Simulation summary

interstitial H near the interface of Si3N4 with Al0.25Ga0.75N of either polarity, within amorphous Si3N4, 5.7 Å from interface 2, where it meets the (000-1) nitrogen face of Al0.25Ga0.75N, attached to 1 N at charge +1 versus 1 Si at charge -1 | HSE06 (remark: one site in one model; a metastable level; its rebonding leaves an atom further out short of a bond; the defect moves or rebonds away from this site; the H stays a proton, with its electrons on the stack's own atoms; its depth differs with its charge; this method missed its lab check) | transition level above valence band of Al0.25Ga0.75N (0/-1): 0.77 eV | transition level below conduction band of Al0.25Ga0.75N (0/-1): 2.95 eV | transition level above valence band of amorphous Si3N4 (0/-1): 0.05 eV | transition level below conduction band of amorphous Si3N4 (0/-1): 4.39 eV